Calculated properties

Compound  Symmetry  Case  Theory  Remark  Result
CuRbTe3  P-1, no. 2  -  HSE06  -  calculated bandgap energy 0.74 eV
B19 VPt  Pmma  (001) surface  the study of adsorption in BEEF-vdW (on RPBE's structures)  -  BEEF-vdW ensemble spread of the O* binding energy 0.34 eV
Co3Ga4P6O24  P-1, no. 2  ion: Cu, by: interstitial, directions: 1  a search for hops corrected in HSE06 (with a learned potential, which alone relaxed some or all structures)  -  HSE06 migration barrier of interstitial Cu along the lowest-energy path 1.848 eV
Pt2MgGe  Cmcm, no. 63  -  r2SCAN  -  calculated bandgap energy 0.00 eV
Sc11Ge10  I4/mmm, no. 139  interstitial oxygen (O_i)  r2SCAN  -  binding energy of an extra oxygen atom to the host lattice 3.79 eV; volume change on inserting one O atom -0.9 Å³; change in total magnetic moment of the cell on adding one O atom 2.31 Bohr magnetons
NaAlO2  Pna21  (011) surface  r2SCAN+rVV10  -  surface formation energy 1.59 J/m²
V3TiC  Pnma, no. 62  interstitial bromine (Br_i)  r2SCAN  in a cell of 40 atoms, with one C atom pushed out of its site  binding energy of an extra bromine atom to the host lattice -1.77 eV; volume change on inserting one Br atom 17.5 Å³
TiHf3Ca4O12 (100) surface  I4mm, no. 107  -  r2SCAN+rVV10  perhaps lowered by a distortion  surface formation energy 1.41 J/m²
Ba2SrTeO6  Fm-3m  (111) surface  r2SCAN  -  ionization potential 3.13 eV
Tb3NS3  Pnma, no. 62  -  r2SCAN+rVV10  -  me* 0.51 m_0
MgCo2Ge2  I4/mmm  -  r2SCAN  -  volume per atom 14.7 Å³/atom
Sn2Hg3Ag4Se9 (1-10) surface  P1, no. 1  -  r2SCAN+rVV10  -  surface formation energy 0.33 J/m²
Na2MgTe2  Ibam  -  r2SCAN  -  shear modulus of elasticity 9 GPa; Young modulus 25 GPa
C15 HfW2  Fd-3m  -  r2SCAN  -  formation enthalpy -0.17 eV/atom
Zr3ON  C2/m, no. 12  -  r2SCAN  -  shear modulus of elasticity 87 GPa; Young modulus 225 GPa
PbBaOTe  Pnma, no. 62  -  r2SCAN+rVV10  -  formation enthalpy -1.77 eV/atom
NiCoTa4  I422, no. 97  -  r2SCAN  -  bulk modulus K 235 GPa
Zn2Au3Sr  Cmcm, no. 63  -  r2SCAN  -  ρ_calc 10.73 g/cc; energy above the convex hull of competing phases 6 meV atom⁻¹; cohesive energy 3.05 eV/atom; DOS at EF 0.30 per eV per atom
HgCu3Te2 (20-5) surface  C2/m, no. 12  -  r2SCAN+rVV10  -  surface formation energy 0.32 J/m²
Al4CdAs4Se (11-20) surface  R3m, no. 160  -  RPBE  -  RPBE adsorption energy of O 0.27 eV; RPBE-calculated adsorption energy E_ads for CO -0.38 eV; RPBE adsorption energy of O relative to that of CO 0.65 eV
CdNb2O6  Pbcn  (010) surface  r2SCAN+rVV10  -  surface formation energy 1.09 J/m²
Hf7As4  C2/m, no. 12  -  r2SCAN  -  ρ_calc 12.22 g/cc; energy above the convex hull of competing phases 5 meV atom⁻¹; cohesive energy 6.04 eV/atom; DOS at EF 0.44 per eV per atom
chalcopyrite MgSnAs2  I-42d  -  an optimally tuned hybrid with spin-orbit coupling  -  calculated bandgap energy 1.34 eV
InAgSc  P-62m, no. 189  -  r2SCAN  -  ρ_calc 6.96 g/cc; energy above the convex hull of competing phases 78 meV atom⁻¹; cohesive energy 3.43 eV/atom; DOS at EF 0.56 per eV per atom